Simulation summary

formula  symmetry  theory  Debye temperature from elastic constants [K]
InB$_2$P$_2$Sb  P3m1  PBEsol  388.1
NbPt$_3$  P4/mmm  PBEsol  319.8
In$_2$GaAl$_2$Sb$_5$  I-4m2  PBEsol  235.2
MgBeGe2As4  I-4  PBEsol  327.1
AlBNAs  Amm2  rev-vdW-DF2  402.9
TiRu3RhAl3  Amm2  PBEsol  524.1
Ag$_2$CdGeS$_2$Te$_2$  Fmm2  PBEsol  178.0
NaNbO2  R3m  PBEsol  619.1
Rb$_2$LiAgThO$_4$  Cm  SG4  241.7
MgLu$_2$Zn  P4/mmm  PBEsol  216.9
ScGaWO$_6$  P-31c  PBEsol  543.3
MgZn$_4$Se$_5$  I-4m2  PBEsol  262.8